DFT results

When Al on Ta's site in B-Ta2O5 (C2/c) is calculated with r2SCAN, the Bader charge on Al for defect charge state q = 0 is 2.61 e, the Bader charge on Al for defect charge state q = -1 is 2.61 e and the Bader charge on Al for defect charge state q = -2 is 2.61 e.
When the initial uptake of RuO4 after the inhibitor thiophene (100 Pa; a full layer wherever it stays) on pair of bare Ru(0001) and, as its reference, amorphous SiO2 with 4.1 OH/nm² (precursor at 10 Pa) is calculated with transition-state theory on r2SCAN+rVV10 (no better than guessing on published processes) (remark: this method missed its lab check on sticking probabilities; first steps on ideal surfaces, not a film's selectivity; one patch of a glass that a learned potential made; the limits are for a further step that takes 1 s or no time; the slab has a lower form; this approach missed its lab check on selectivity; uptake on Ru(0001) may be too high), the lower limit of log10 r_uptake(Ru(0001)) − log10 r_uptake(SiO2) at 150 °C is 11.3, the lower limit of log10 r_uptake(Ru(0001)) − log10 r_uptake(SiO2) at 250 °C is 10.0, the lower limit of log10 r_uptake(Ru(0001)) − log10 r_uptake(SiO2) at 350 °C is 9.1, the upper estimate of log10 of the uptake rate on Ru(0001) relative to SiO2 at 150 °C is 23.4, the upper estimate of log10 of the uptake rate on Ru(0001) relative to SiO2 at 250 °C is 22.0 and the upper estimate of log10 of the uptake rate on Ru(0001) relative to SiO2 at 350 °C is 21.1.
When the reaction Ir(acac)3(g) + 57/2 O3(g) → Ir(s) + 9 CO2(g) + 6 CO(g) + 57/2 O2(g) + 21/2 H2O(g) (acac: acetylacetonate) is calculated with RPBE//rev-vdW-DF2 (remark: this method missed its lab check, putting depositions too far uphill), the electronic energy change of the reaction, ΔE is -95.20 eV, the ΔG at 200 °C with each gas at 1 bar is -112.79 eV, the ΔG at 300 °C with each gas at 1 bar is -116.43 eV and the ΔG at 400 °C with each gas at 1 bar is -120.00 eV.
We ran HSE06 on a vacancy of Pt beside a vacancy of Se in free-standing monolayer 1T-PtSe2 (remark: an unsure charge correction; such values missed their lab check) and found that its (2+/+) charge transition level above the VBM is -0.41 eV, its (2+/+) charge transition level below the CBM is 2.39 eV, its (+2/+1) transition level referenced to vacuum is -6.54 eV, its (-/2-) charge transition level above the VBM is 2.26 eV, its (-/2-) charge transition level below the CBM is -0.29 eV and its (-1/-2) transition level referenced to vacuum is -3.87 eV.
When hexagonal Ru (P63/mmc, No. 194) (in compression along [2-1-10], other stresses relaxed) is calculated with r2SCAN (remark: past the first instability in r2SCAN), the transverse strain perpendicular to the loading direction and to [0001] at 14% compressive strain is 5.1 %, the transverse strain perpendicular to the loading direction and to [0001] at 15.3% compressive strain is 6.3 %, the transverse strain perpendicular to the loading direction and to [0001] at 16% compressive strain is 7.4 %, the transverse strain perpendicular to the loading direction and to [0001] at 16.2% compressive strain is 7.8 %, the transverse strain perpendicular to the loading direction and to [0001] at 16.5% compressive strain is 8.5 % and the transverse strain perpendicular to the loading direction and to [0001] at 17% compressive strain is 9.6 %.
We ran LAK on r2SCAN geometries on an H on metal at an O vacancy holding two H (charge 0) in amorphous indium zinc oxide with an atomic In:Zn ratio of 1:2 (remark: such values missed their lab check, which had only other elements; a learned potential made the glass) and found that its mean abs(C_Q) for ²H over 4 sites is 0.045 MHz, its ²H nuclear quadrupole coupling constant C_Q (absolute value, minimum over 4 sites) is 0.036 MHz, its ²H C_Q magnitude (max. of 4 sites) is 0.057 MHz and its 1σ spread in the magnitude of C_Q(²H) across 4 sites is 0.009 MHz.
When NH3 on Si0.5Ge0.5(100)-(2×1):Cl, one Cl on every dimer atom (coverage 0.82 per nm², intact) is calculated with r2SCAN+rVV10 (remark: one random arrangement of the alloy), the adsorbate net charge from Bader analysis is 0.00 e and the vacuum-level change caused by the adsorbate is -0.33 eV.
We ran HSE06 ΔSCF on r2SCAN+rVV10 geometries on a Cl atom (bonded to Al, and to Si of the surface; one of 2 alike) of intact adsorbed AlCl3 on clean Si(100)-p(2×2) surface with asymmetric dimers (coverage 0.85 per nm²) (remark: its lab check passed, but had no case like this) and found that its Cl 2p3/2 BE (vs. E_vac of the adsorbate-free surface, one-point calibration to experiment) is 204.82 eV.